Within RPBE+D3, rhombohedral ordered BiSb0.25As0.75 in R3m (remark: doubtful: it includes the strain energy of another functional's geometry) is found to have an energy of mixing from BiSb and BiAs in the R3m structure of 18.50 meV/atom.